- an adatom of Bi on free-standing monolayer h-BN: r2SCAN+rVV10 + spin-orbit coupling (remark: such values missed their lab check) transition level above valence band (0/-1) 4.55 eV, transition level relative to the vacuum level (0/-1) -1.50 eV